Simulation summary

Formula, Case, Functional, Remark, Result
gaseous W(CO)4(N2), name: tetracarbonyl(dinitrogen)tungsten, ωB97X-D3(BJ), -, Hirshfeld partial charge on tungsten 0.17 e; lowest CO ligand charge (Hirshfeld) -0.12 e; most positive Hirshfeld fragment charge of any coordinated CO -0.03 e; Hirshfeld charge on the dinitrogen ligand 0.08 e
the reaction N2H4* + F* → NH2NH* + HF* on Mo/N-terminated β-Mo2N(001), -, r2SCAN+rVV10//rev-vdW-DF2, not checked against measurements, "surface reaction energy ΔE, each adsorbate in its own cell 0.85 eV"